BaLaScO<sub>4</sub> (No. 62) by HSE → calculated band-gap energy 4.8 eV
Zr3AlGe2Si3 (Fdd2), (311) surface by r²SCAN → specific surface energy 1.3 J m⁻²
(011)-oriented Ti<sub>2</sub>TaO<sub>2</sub>N surface (No. 38) by r²SCAN → specific surface energy 2.4 J m⁻²
Ti<sub>3</sub>Cu<sub>2</sub>Hg<sub>2</sub>Zn<sub>2</sub> (No. 139) by r²SCAN → density ρ 9.12 g/cm³, energy relative to the most stable decomposition products 104 meV atom⁻¹, cohesive energy of the solid 2.93 eV/atom, DOS at E<sub>F</sub> 0.44 per eV per atom
Pt2Si3 (P-6m2) by r²SCAN → ΔE<sub>f</sub> -0.4 eV/atom
Ca<sub>2</sub>MgMn<sub>2</sub>(CN<sub>2</sub>)<sub>5</sub> (No. 12) by r2SCANh → magnetic moment per atom 0.0 μB/atom
Pd<sub>2</sub>Te<sub>3</sub> (No. 167) by r²SCAN → magnetic moment per atom 0.0 μB/atom
PbI<sub>2</sub> (No. 141) by r2SCAN+rVV10 → shear modulus 9 GPa, Young modulus 23 GPa; vs experiment: PbI2 (CdI2 type, P-3m1): shear modulus = 6.59 GPa (298 K, Hill average of single-crystal elastic constants, Brillouin scattering)
LaNd<sub>3</sub>Ga<sub>4</sub>O<sub>12</sub> (No. 6) by r²SCAN → bulk modulus K 184 GPa
SrZn<sub>2</sub>N<sub>2</sub> (No. 164) by an optimally tuned hybrid (PBE-based) → tuned percentage of short-range HF exchange 15.7 %, Wannier function spread (tuning orbital) 2.62 Å²
Li<sub>2</sub>PbCd<sub>13</sub>Se<sub>16</sub> (No. 121) by r2SCAN+rVV10 → bulk modulus K 45 GPa
(0001)-oriented Ba<sub>3</sub>Ca<sub>4</sub>H<sub>12</sub>BrCl surface (No. 174) by r²SCAN → specific surface energy 0.6 J m⁻²
chalcopyrite CuInSe2 (I-42d) by r2SCAN+rVV10 → magnetic moment per atom 0.0 μB/atom
K2Mo3Te4 (Pm-3m) by HSE → calculated smallest direct band-gap energy E<sub>g</sub>,dir 1.24 eV, calculated band-gap energy (incl. SOC) 1.01 eV
HfZrC (No. 156) by r²SCAN → ΔE<sub>f</sub> -0.7 eV/atom
MgHf<sub>2</sub>N<sub>3</sub> (No. 12) by r²SCAN → magnetic moment per atom 0.0 μB/atom
NaLiBi<sub>2</sub>O<sub>6</sub> (No. 2) by HSE → atomic volume 14 Å3/atom
RbMgAlH<sub>6</sub> (No. 156) by r²SCAN → E<sub>ST</sub> (hole) 0.52 eV, depth of the hole polaron level 2.06 eV
KIr<sub>2</sub>O<sub>4</sub> (No. 59) by r²SCAN → density ρ 7.73 g/cm³, energy relative to the most stable decomposition products 54 meV atom⁻¹, cohesive energy of the solid 4.81 eV/atom, DOS at E<sub>F</sub> 0.52 per eV per atom
(100)-oriented Na<sub>2</sub>WO<sub>4</sub> surface (No. 227) by r²SCAN → ionization potential (IP) 6.7 eV
CsEuF<sub>4</sub> (No. 62) by r²SCAN → shear modulus 27 GPa, Young modulus 70 GPa
SnNbS2 (R-3m) by r2SCAN+rVV10 (remark: the magnetic order is undecided) → maximum on-site magnetic moment 0.44 μB, magnetization 0.06 T, unsigned degree of spin polarisation at E<sub>F</sub> 28 %, min(E<sub>non</sub>-FM) − E<sub>FM</sub> 3 meV per magnetic atom
Ca23PbW7PoO48 (P-1) by r2SCANh → magnetic moment per atom 0.0 μB/atom
Sc<sub>3</sub>O (No. 164) by SCAN (remark: the magnetic order is undecided) → maximum on-site magnetic moment 0.49 μB, magnetization 0.02 T, unsigned degree of spin polarisation at E<sub>F</sub> 1 %, min(E<sub>non</sub>-FM) − E<sub>FM</sub> -1 meV per magnetic atom